monoclinic Ga2O3, O_i defect, charge -1, spin 1/2, about Ci symmetry, nucleus: Ga with 5 O at 1.86 to 2.00 Å, 2.0 Å from the atom with the most spin, mean of 2 alike | r2SCAN on HSE06 geometries (remark: this charge is never the stable one) | quadrupole coupling eQVzz/h of ⁶⁹Ga -17.8 MHz | net spin on the atom (in its Voronoi cell) -0.009 electrons
wurtzite GaN (P63mc), Si on Ga's site next to a vacancy of Ga, charge +1, spin 3/2, about C1 symmetry, nucleus: Ga with 4 N at 1.92 to 1.98 Å, 4.75 Å from the atom with the most spin | PBEsol on HSE06 geometries (remark: a state with opposed spins is lower; the ground state is unsure) | quadrupole coupling eQVzz/h of ⁶⁹Ga -15.6 MHz | net spin on the atom (in its Voronoi cell) -0.003 electrons
Ga1 In1 O4 Zn1 (P2/m, no. 10), V_In defect, Ga and Zn ordered in rows, charge -1, spin 1, on the In site with 6 O at a mean 2.19 Å, about C2h symmetry, nucleus: Ga with 5 O at 1.87 to 2.17 Å, 3.7 Å from the atom with the most spin, mean of 4 alike | HSE06 (remark: this charge is never the stable one) | quadrupole coupling eQVzz/h of ⁶⁹Ga 10.4 MHz | field-gradient asymmetry η 0.16 | net spin on the atom (in its Voronoi cell) -0.001 electrons